Calculated properties

Calculations on SnGeSi10 (space group Cm) with GFN1-xTB (tight binding) yield a calculated band gap of 0.27 eV.
Calculations on InAl2SbAs2 (space group Imm2) with PBEsol yield a mean electron effective mass of 0.05 m_e.